Simulation summary

Q: What does GGA-PBEsol give for monoclinic rubidium cadmium thorium selenide Rb2CdThSe4 (space group P2/m)?
A: The polycrystalline transverse sound velocity is 1.612 km s⁻¹ and the elastic-constant Debye temperature TD is 171.9 K.

Task: estimate the PET-OMAD-S (machine-learned potential) result for monoclinic indium gallium vanadium oxide InGaV2O8 (space group C2/m).
Answer: polycrystalline transverse sound velocity 3.266 km s⁻¹ and elastic-constant Debye temperature TD 465.8 K